Computed values

Co₅Fe₄Pt [Cmmm], +1% [001] uniaxial strain by GGA-PBEsol → maximum distance from Fe to its first-shell neighbors 2.853 Å, average Poisson strain -0.311 %